First-principles data

## adsorbed pyridine on the bare Cu(100) surface, coverage 0.99 per nm², intact
r2SCAN+rVV10 results
shortest interfacial C-Cu bond, adsorbate C to substrate Cu: 2.16 angstrom
shortest interfacial N-Cu bond, adsorbate N to substrate Cu: 2.02 angstrom
largest adsorption-induced change in C-C bond length: 0.040 angstrom
largest change in C–N bond distance upon adsorption: 0.034 angstrom

## freestanding anatase-phase (I41/amd) TiO2 nanosheet with (001) faces and 6 cation layers, 2×2 cell, with 1 NH3 taken up on each face per 57 Å² cell
one-shot HSE06 on r2SCAN+rVV10 orbitals and geometries results
remark: not checked against measurements; these methods wrongly put other TiO2 phases below rutile
0 K formation energy E_f relative to bulk rutile (P42/mnm) and NH3(g): 137.3 meV per cation
energy of the bulk counterpart above bulk rutile (P42/mnm): -90.5 meV per cation

## titanium at the coincidence-lattice interface of rhodium (111) with the nitrogen-terminated (111) face of TiN, one solute atom per 1.00 nm², matched at 16:13 surface cells, rotated by 13.9°, TiN strained by -0.4% and -0.4%
RPBE results
remark: the same calculation in r2SCAN missed its lab check; an idealized interface, with no sites tried inside the TiN
solute-induced change in the work of separation per solute atom in the Rice-Wang model, solute on the Rh side after fracture (negative = embrittling): 0.91 eV

## the reaction (EtCp)* + O* → cyclo[C(CHCH3)CHCHCHCH]* + OH* on Ni(111)
optB88-vdW//rev-vdW-DF2 results
remark: not checked against measurements
ΔEr (each adsorbed species calculated separately): -0.07 eV

## the reaction N(CH3)3* → CH3N(CH2)CH3* + H* on Al-terminated RuAl(100)
rev-vdW-DF2 results
C–H distance in the transition state, breaking bond: 1.48 angstrom
TS imaginary mode frequency with a frozen slab (absolute value): 1354 cm^-1
total net Bader charge of the adsorbed species in the TS geometry: -0.68 e
zero-point energy contribution to the forward activation barrier: -0.18 eV

## amorphous In-Ga-Zn-O (In:Ga:Zn = 2:1:1), O atom (bonded to 2 In, 1 Ga and 1 Zn; 2.49 Å from the defect) at interstitial H (charge -1; as a hydroxyl; nearest metals Ga at 2.4 Å, Zn at 2.6 Å, Ga at 2.6 Å, Ga at 2.6 Å and In at 2.9 Å)
HSE06 on r2SCAN geometries results
remark: such values missed their lab check; a learned potential made the glass; the structure isn't a minimum in HSE06; metals trap two of the electrons, and in HSE06 such forms are almost never as stable as charge +1; includes a lasting rearrangement of the glass
electric quadrupole coupling constant C_Q of the O-17 nucleus: -3.06 MHz

## Zr + Sn system (two neutral atoms in free space), lowest electronic state found, relative to the separate atoms
scalar-relativistic MP2 results
remark: not checked against measurements
pair potential V(r) at r = 1 Å: 233.6 eV
pair potential V(r) at r = 1.1 Å: 154.7 eV
pair potential V(r) at r = 1.2 Å: 104.0 eV
pair potential V(r) at r = 1.3 Å: 70.19 eV
pair potential V(r) at r = 1.4 Å: 47.35 eV
pair potential V(r) at r = 1.5 Å: 31.67 eV

## amorphous GaZnO_x (Ga/Zn = 1/2), Zn atom (bonded to 4 O at 1.88 to 2.24 Å), defect-free, quenched sample 1
r2SCAN with semicore states results
remark: such values missed their lab check; a learned potential made the glass
⁶⁷Zn quadrupole coupling constant (C_Q): 32.5 MHz